DFT results

At the r2SCAN meta-GGA level, intermetallic Na9Ga4 (space group Cmcm) (using the Na9Sn4 cell parameters) shows a calculated band gap of 0.00 eV.
At the SevenNet-l3i5 (machine-learned potential) level, HfGeSi4N8 (space group Pm) shows a volume of 12.0 Å³/atom.
At the DFT (PBE) level, the tungsten sulfide WS3 (space group P4/nmm) (remark: doubtful) shows a volume of 32.5 Å³/atom.
According to r2SCAN meta-GGA, Mo3WSi8 (space group Immm) (+1.5% biaxial strain in the (010) plane, other dimensions held) has a density of states within about 0.4 eV of the Fermi level of 0.094 states/eV per atom, an energy relative to the unstrained cell of 9.559 meV/atom and a mean in-plane stress, positive in tension of 7.558 GPa.
According to DFT (PBE), In2Si2O7 (space group C2/m) (+2.25% (100) biaxial strain, out-of-plane dimension fixed) has an energy relative to the unstrained cell of 11.65 meV/atom and a mean in-plane stress, positive in tension of 6.807 GPa.
At the DFT (PBEsol) level, intermetallic PdAuSn8 (space group C222) shows a bulk modulus of 65 GPa.
According to DFT (PBEsol), Cd3Zn5 (space group Pmm2) (at 3 GPa) has a calculated band gap of 0.00 eV.
At the DFT (PBEsol) level, the indium aluminum arsenide InAl2As3 (space group P3m1) shows an elastic constant C13 of 35.97 GPa, an elastic constant C33 of 128.1 GPa, an elastic constant C44 of 29.99 GPa, a Poisson's ratio (Hill average) of 0.278, a Vickers hardness (empirical estimate) of 5.185 GPa and a longitudinal speed of sound in a polycrystal of 5.024 km/s.
At the DFT (PBEsol) level, Mg6Zn2Te7Se (space group Imm2) (-1.5% biaxial strain in the (001) plane) shows a longest distance from Mg to its first shell of neighbours of 3.066 Å and a strain normal to the (001) plane of 1.141 %.
As measured, unstrained TiSi (orthorhombic, Pnma) has a density of 4.34 g/cm³ (printed as specific gravity). At the DFT (PBEsol) level, the titanium silicide TiSi (space group Cmmm) ((010) in-plane biaxial strain of +4.5%) shows a lattice constant a of 3.798 Å, a lattice constant b of 3.799 Å, a lattice constant c of 3.960 Å, a density of 4.415 g/cm³, a mean distance to the nearest neighbour of 2.686 Å and a shortest distance from Ti to its first shell of neighbours of 2.686 Å.
According to HSE06 hybrid DFT, the copper iron manganese oxide CuFeMn2O6 (space group R3) has a largest spin moment on one atom of 3.896 μB.
At the DFT (PBE) level, VMnZn (space group Ama2) shows a volume of 13.1 Å³/atom.